Simulation summary

| crystal | case | theory | remark | ⁷⁵As principal hyperfine coupling constant of smallest magnitude [MHz] | ⁷⁵As principal hyperfine coupling constant of intermediate magnitude [MHz] | largest-magnitude principal value of the ⁷⁵As hyperfine tensor [MHz] |
|---|---|---|---|---|---|---|
| ZB GaAs | Si–vacancy defect pair (Si_{Ga}–V_{Ga}), charge -1, spin 1/2, about C1 symmetry, nucleus: As with 4 Ga at 2.45 to 2.47 Å, 4.09 Å from the atom with the most spin | HSE06 | the isotropic part lacks core polarization; in a test radical the isotropic part was over 25% off the all-electron value | 4.26 | 4.85 | 47.7 |